First-principles data

* As1 Cu1 Si1 Zr1 (#129): DFT (r2SCAN) phonon-limited resistivity along the most conductive direction at 300 K 13.66 micro-ohm cm, electrical resistivity anisotropy ratio (max/min) 3.27, phonon-limited resistivity at 77 K from the Ziman formula (r2SCAN) 1.61 micro-ohm cm, r2SCAN phonon-limited TCR at 300 K 0.402 % per K, Drude relaxation time at 300 K (r2SCAN) 24.8 fs, plasma energy ħω_p (r2SCAN) 3.33 eV
* BaPb2Sb2As2 (R-3m): DFT (r2SCAN) atomic volume 32.4 A^3/atom
* As2 Ge2 Te5 (#164): r2SCAN+D4 magnetic moment 0.00 μ_B/atom
* TiH4As2O9 (I4), start: HSE06: GW (G0W0@HSE06) theoretical E_g 6.97 eV
* Re7Tc2 (R-3m): DFT (r2SCAN) mass density 18.93 g/cm³, energy above the lowest-energy combination of other phases 40 meV/atom, energy of cohesion 7.22 eV atom⁻¹, electronic density of states at the Fermi level N(E_F) 0.78 per eV per atom
* HB4O5F3 (P1): hybrid DFT (HSE06) theoretical E_g 9.60 eV
* CaAu (Pnma): r2SCAN, from the optical spectrum Drude plasma frequency 4.15 eV
* La3 Na1 O4 (#221): a learned potential, quasi-harmonic to first order, on a structure that the potential relaxed and DFT didn't MLIP-predicted CLTE at T = 300 K, averaged over the three axes 9.1 ×10⁻⁶ K⁻¹, average coefficient of linear thermal expansion between 300 and 1000 K from a machine-learned interatomic potential 10.1 ×10⁻⁶ K⁻¹, average Grüneisen parameter at 300 K from a machine-learning potential 1.54, thermal pressure coefficient αK_T at 300 K (MLIP) 3.52 MPa/K, axial thermal expansivity along a at T = 300 K using a machine-learned force field 9.1 ×10⁻⁶ K⁻¹, MLIP-predicted axial thermal expansion coefficient α_b at 300 K 9.1 ×10⁻⁶ K⁻¹
* AuPbSb (P63/mmc): DFT (PBEsol) atomic volume 26.3 A^3/atom
* gallium oxide (#36): DFT (r2SCAN) ion-clamped dielectric constant 3.04 [expt.: Ga2O3 (C2/m): electronic permittivity = 3.61]
* Bi1 F1 O3 Te1 (#4): r2SCAN+D4 energy of exfoliation 39.9 meV/Å²
* olivine-type magnesium thioaluminate: DFT (r2SCAN) mass density 2.55 g/cm³, energy above the lowest-energy combination of other phases -31 meV/atom, energy of cohesion 4.36 eV atom⁻¹
* lithium trifluoroberyllate (#40): hybrid DFT (HSE06) theoretical E_g 9.87 eV
* TlPbSeBr (P4/mmm): optB86b-vdW atomic volume 31.9 A^3/atom
* CaZn2 (P6/mmm): DFT (r2SCAN) ħω_p (minimum over directions) 6.29 eV, max. eigenvalue of the ω_p tensor 6.52 eV, square root of the Fermi-surface average of v_F² 7.26 10⁵ m/s, ρ_0λ 9.3 10⁻¹⁶ Ω m², (ρλ)_min (best transport axis) 8.8 10⁻¹⁶ Ω m², resistivity–mean free path product along the least favorable axis 10.6 10⁻¹⁶ Ω m²
* Al9 Co3 Y2 (#63): DFT (r2SCAN) formation enthalpy -0.54 eV atom⁻¹
* CsCl-type ruthenium aluminide, species: O2: DFT (r2SCAN) energy release (−ΔE) on reactive uptake of O2 9.13 eV per molecule, relative mass taken up as O2 in the first step 18.7 %
* Na2 Pb1 Sr1 (#62): DFT (r2SCAN) mass density 4.17 g/cm³, energy above the lowest-energy combination of other phases -16 meV/atom, energy of cohesion 2.10 eV atom⁻¹, electronic density of states at the Fermi level N(E_F) 0.01 per eV per atom
* cesium borohydride (#129): r2SCAN+rVV10 atomic volume 13.9 A^3/atom
* Li2MgCl4 (Cmc21): DFT (PBEsol) maximum longitudinal piezoelectric stress coefficient 0.37 C/m², piezoelectric charge coefficient d_33 along the direction of its maximum 27.0 pC/N, highest longitudinal piezoelectric g constant 493.8 mV m/N, max. piezoelectric shear coefficient d_shear 38.3 pC/N, d_h 3.8 pC/N, maximum thickness-mode coupling k_t² for longitudinal bulk acoustic waves 13.7 %
* F4 Pb1 Rb2 (#62): DFT (r2SCAN) formation enthalpy -2.70 eV atom⁻¹
* HfZrSn2O8 (P2): hybrid DFT (HSE06) theoretical direct gap E_g^dir 4.88 eV
* In1 Li2 Mg2 (#160), wavelength: 300, thickness: 10: DFT (PBEsol) CIE 1976 colour parameter b* -2, chroma 3, solar absorptance α_s (flat surface) 28 %, light transmittance τ_v of a layer of thickness 10 nm under daylight illumination 15 %, spectral width of the hyperbolic region 0.00 eV, difference in %R between polarizations (λ = 300 nm) 3 points
* LaTc2Si2B (P4/mmm): PBEsol, at 300 K with vibrations PBEsol volume at 300 K including vibrational effects 15.89 A^3/atom